{"compound": "ilinskite (NaCu5O2(SeO3)2Cl3)", "method": "r²SCAN+U", "energy above hull [meV/atom]": 10, "density [g/cm³]": 4.05}
{"compound": "Ba2Au3Ga", "space_group": "Fmmm", "method": "r2SCAN", "interband ε2 (0.5 eV)": 54, "interband ε2 (0.75 eV)": 29, "interband ε2 (1 eV)": 20, "interband ε2 (1.25 eV)": 18, "interband ε2 (1.5 eV)": 19, "interband ε2 (2 eV)": 13}
{"compound": "Y2MnZnC", "space_group": "P4/mmm", "method": "r2SCAN", "unscreened plasma energy of free electrons [eV]": 3.11, "least unscreened plasma energy over polarisations [eV]": 2.76, "lowest plasmon [eV]": 14.06, "sunlight absorbed by an opaque piece [%]": 51, "daylight through a 10 nm film [%]": 28, "width of hyperbolic range [eV]": 0.00}
{"compound": "CaScGe", "space_group": "P4/nmm", "method": "r2SCAN", "permittivity at 633 nm (ε1)": 12, "permittivity at 633 nm (ε2)": 18}